Computed values

formula; space group; method; result
monoclinic CaCuGe3; P2/m; DFT-r2SCAN; "plasma frequency 3.81 eV; rms Fermi velocity 6.25 ×10⁵ m/s; resistivity times mean free path 23.1 ×10⁻¹⁶ Ω m²; lowest plasma frequency 2.10 eV; highest plasma frequency 4.57 eV; resistivity times mean free path along best axis 17.1 ×10⁻¹⁶ Ω m²"
tetragonal Hf2Nb2Ru; I4/mmm; DFT-r2SCAN; "plasma frequency 4.81 eV; rms Fermi velocity 4.07 ×10⁵ m/s; resistivity times mean free path 9.32 ×10⁻¹⁶ Ω m²; lowest plasma frequency 2.58 eV; highest plasma frequency 5.60 eV; resistivity times mean free path along best axis 7.03 ×10⁻¹⁶ Ω m²"
monoclinic Au5Sn6; C2/m; DFT-r2SCAN; "plasma frequency 4.70 eV; rms Fermi velocity 7.06 ×10⁵ m/s; resistivity times mean free path 17.2 ×10⁻¹⁶ Ω m²; lowest plasma frequency 4.35 eV; highest plasma frequency 5.33 eV; resistivity times mean free path along best axis 14.1 ×10⁻¹⁶ Ω m²"
Ta4V2Si5; Ibam; DFT-r2SCAN; "plasma frequency 2.82 eV; rms Fermi velocity 2.81 ×10⁵ m/s; resistivity times mean free path 19.1 ×10⁻¹⁶ Ω m²; lowest plasma frequency 2.21 eV; highest plasma frequency 3.28 eV; resistivity times mean free path along best axis 14.8 ×10⁻¹⁶ Ω m²"
hexagonal Y3Zr2Sb3; P6_3/mcm; r2SCAN+rVV10; "plasma frequency 2.94 eV; rms Fermi velocity 4.25 ×10⁵ m/s; resistivity times mean free path 25.7 ×10⁻¹⁶ Ω m²; lowest plasma frequency 2.64 eV; highest plasma frequency 3.47 eV; resistivity times mean free path along best axis 20.2 ×10⁻¹⁶ Ω m²"
orthorhombic Mg2Pt3Si5; Cmc2_1; DFT-r2SCAN; "plasma frequency 3.60 eV; rms Fermi velocity 5.78 ×10⁵ m/s; resistivity times mean free path 23.2 ×10⁻¹⁶ Ω m²; lowest plasma frequency 2.05 eV; highest plasma frequency 5.00 eV; resistivity times mean free path along best axis 12.6 ×10⁻¹⁶ Ω m²"
tetragonal TaCu2Zn; P4mm; DFT-r2SCAN; "plasma frequency 6.22 eV; rms Fermi velocity 6.43 ×10⁵ m/s; resistivity times mean free path 8.44 ×10⁻¹⁶ Ω m²; lowest plasma frequency 5.85 eV; highest plasma frequency 6.40 eV; resistivity times mean free path along best axis 7.91 ×10⁻¹⁶ Ω m²"
Sc2MoAl3; R-3m; DFT-r2SCAN; "plasma frequency 3.65 eV; rms Fermi velocity 4.19 ×10⁵ m/s; resistivity times mean free path 17.1 ×10⁻¹⁶ Ω m²; lowest plasma frequency 3.25 eV; highest plasma frequency 4.33 eV; resistivity times mean free path along best axis 12.3 ×10⁻¹⁶ Ω m²"
monoclinic Cr3Se4; C2/m; DFT-r2SCAN; "plasma frequency 1.65 eV; rms Fermi velocity 2.73 ×10⁵ m/s; resistivity times mean free path 55.3 ×10⁻¹⁶ Ω m²; lowest plasma frequency 1.33 eV; highest plasma frequency 1.93 eV; resistivity times mean free path along best axis 44.3 ×10⁻¹⁶ Ω m²"
Sr4BiAsN; Cmcm; r2SCAN+rVV10; "plasma frequency 2.13 eV; rms Fermi velocity 3.19 ×10⁵ m/s; resistivity times mean free path 36.9 ×10⁻¹⁶ Ω m²; lowest plasma frequency 1.49 eV; highest plasma frequency 2.40 eV; resistivity times mean free path along best axis 29.4 ×10⁻¹⁶ Ω m²"
hexagonal Hf4C2SbS; P-6m2; DFT-r2SCAN; "plasma frequency 3.91 eV; rms Fermi velocity 5.28 ×10⁵ m/s; resistivity times mean free path 18.3 ×10⁻¹⁶ Ω m²; lowest plasma frequency 2.18 eV; highest plasma frequency 4.54 eV; resistivity times mean free path along best axis 13.6 ×10⁻¹⁶ Ω m²"
SmAuSb2; P4/nmm; r2SCAN+rVV10; "plasma frequency 4.83 eV; rms Fermi velocity 8.18 ×10⁵ m/s; resistivity times mean free path 20.2 ×10⁻¹⁶ Ω m²; lowest plasma frequency 2.56 eV; highest plasma frequency 5.63 eV; resistivity times mean free path along best axis 15.9 ×10⁻¹⁶ Ω m²"
cubic CuSbSe; P2_13; DFT-r2SCAN; "plasma frequency 2.59 eV; rms Fermi velocity 3.17 ×10⁵ m/s; resistivity times mean free path 25.0 ×10⁻¹⁶ Ω m²"
CoCuSn4; P4/mmm; DFT-r2SCAN; "plasma frequency 4.09 eV; rms Fermi velocity 6.65 ×10⁵ m/s; resistivity times mean free path 21.1 ×10⁻¹⁶ Ω m²; lowest plasma frequency 4.06 eV; highest plasma frequency 4.15 eV; resistivity times mean free path along best axis 20.7 ×10⁻¹⁶ Ω m²"
trigonal LaPtSb; P3m1; r2SCAN+rVV10; "plasma frequency 2.68 eV; rms Fermi velocity 4.00 ×10⁵ m/s; resistivity times mean free path 33.2 ×10⁻¹⁶ Ω m²; lowest plasma frequency 2.34 eV; highest plasma frequency 2.84 eV; resistivity times mean free path along best axis 27.2 ×10⁻¹⁶ Ω m²"
monoclinic K3Cu8Te2S4; C2/m; DFT-r2SCAN; "plasma frequency 1.82 eV; rms Fermi velocity 2.99 ×10⁵ m/s; resistivity times mean free path 50.8 ×10⁻¹⁶ Ω m²; lowest plasma frequency 0.22 eV; highest plasma frequency 2.82 eV; resistivity times mean free path along best axis 25.5 ×10⁻¹⁶ Ω m²"
tetragonal Ba2Ir4Sn3Sb; P-4m2; DFT-r2SCAN; "plasma frequency 3.14 eV; rms Fermi velocity 4.10 ×10⁵ m/s; resistivity times mean free path 22.2 ×10⁻¹⁶ Ω m²; lowest plasma frequency 1.39 eV; highest plasma frequency 3.71 eV; resistivity times mean free path along best axis 16.0 ×10⁻¹⁶ Ω m²"
Sc12Ni6Ag; Im-3; DFT-r2SCAN; "plasma frequency 1.31 eV; rms Fermi velocity 1.15 ×10⁵ m/s; resistivity times mean free path 37.2 ×10⁻¹⁶ Ω m²; spin polarisation of current -16 %"
rhombohedral Y2Rh2Cu15; R-3m; DFT-r2SCAN; "plasma frequency 3.59 eV; rms Fermi velocity 3.87 ×10⁵ m/s; resistivity times mean free path 16.7 ×10⁻¹⁶ Ω m²; lowest plasma frequency 3.39 eV; highest plasma frequency 3.96 eV; resistivity times mean free path along best axis 14.7 ×10⁻¹⁶ Ω m²"
Ag3Au2Zn2; Immm; DFT-r2SCAN; "plasma frequency 7.68 eV; rms Fermi velocity 11.0 ×10⁵ m/s; resistivity times mean free path 9.89 ×10⁻¹⁶ Ω m²; lowest plasma frequency 7.32 eV; highest plasma frequency 8.34 eV; resistivity times mean free path along best axis 9.07 ×10⁻¹⁶ Ω m²"
orthorhombic La5RuGa2; Pbam; DFT-r2SCAN; "plasma frequency 2.11 eV; rms Fermi velocity 2.45 ×10⁵ m/s; resistivity times mean free path 28.9 ×10⁻¹⁶ Ω m²; lowest plasma frequency 2.03 eV; highest plasma frequency 2.25 eV; resistivity times mean free path along best axis 27.6 ×10⁻¹⁶ Ω m²"
orthorhombic MoRh2Zn2; Cmmm; DFT-r2SCAN; "plasma frequency 5.56 eV; rms Fermi velocity 6.04 ×10⁵ m/s; resistivity times mean free path 10.1 ×10⁻¹⁶ Ω m²; lowest plasma frequency 5.10 eV; highest plasma frequency 5.92 eV; resistivity times mean free path along best axis 8.90 ×10⁻¹⁶ Ω m²"
orthorhombic ordered Hf0.5Ti0.5Ge2; Amm2; DFT-r2SCAN; "plasma frequency 3.02 eV; rms Fermi velocity 4.72 ×10⁵ m/s; resistivity times mean free path 27.5 ×10⁻¹⁶ Ω m²; lowest plasma frequency 1.92 eV; highest plasma frequency 3.52 eV; resistivity times mean free path along best axis 20.1 ×10⁻¹⁶ Ω m²"
orthorhombic La6Cu2Al; Immm; DFT-r2SCAN; "plasma frequency 1.91 eV; rms Fermi velocity 1.83 ×10⁵ m/s; resistivity times mean free path 26.8 ×10⁻¹⁶ Ω m²; lowest plasma frequency 1.83 eV; highest plasma frequency 2.01 eV; resistivity times mean free path along best axis 24.4 ×10⁻¹⁶ Ω m²"